compound; space group; system; measured; functional; remark; result
chalcopyrite AgGaTe₂; -; -; density = 6.05 g/cm³ (chalcopyrite, X-ray), a = 6.301, c = 11.96 Å (chalcopyrite, 298 K); DFT-HSE06; -; "density 5.817 g/cm³; mean distance to the nearest neighbour 2.681 Å; lattice constant a 6.381 Å; lattice constant c 12.14 Å; mean distance from Ag to its 4 nearest neighbours 2.800 Å"
NaBrF2; P63/mmc; -; -; DFT-PBEsol; -; volume 18 Å³ per atom
Bi12SnO20; I23; -3.6% uniaxial strain along [111], other dimensions held; -; DFT-PBEsol; -; lowest optical phonon at the zone centre (negative if imaginary) 47.01 cm⁻¹
Pb4 S2 Se1 Te1; Cm; -; -; DFT-PBEsol; doubtful; hole mass (harmonic mean over directions) 0.117 m_e